{"compound": "AlF3", "system": "struck F lattice atom, 176-atom α-AlF3 supercell at 0 K, knock-on atom bonded to 2 Al, direction [-0.81 -0.19 1 0.1], angle to nearest bond 79°, miss distance 0.8 Å at the F atom 3.3 Å ahead, single MD run after a 35.7 eV kick", "method": "HSE06 on r²SCAN geometries", "remark": "not checked against measurements; may depend on the cell's size, as an interstitial ended nearer an image of its vacancy", "energy stored in the relaxed damage [eV]": 5.49}